[r²SCAN] MgZrTi2N [P4/mmm]: Zr quadrupolar coupling constant CQ (absolute value) = 49.1 MHz, highest Zr NQR frequency = 14.7 MHz, Vzz at the Ti nucleus = -8.36 ×10²¹ V/m², quadrupole asymmetry parameter for titanium = 0.19, Ti quadrupolar coupling constant CQ (absolute value) = 49.9 MHz, highest Ti NQR frequency = 10.7 MHz
[r²SCAN] Hf2Mn [Fd-3m]: average Hf Bader charge = 0.69 e, average Mn Bader charge = -1.38 e
[r²SCAN] V4Mn3Fe [Pmmm]: minimum V–Fe interatomic distance = 2.56 Å, minimum V–Mn interatomic distance = 2.58 Å
[r²SCAN+rVV10] Ac6CrGe2S14 [P1]: formation energy per atom = -1.9 eV/atom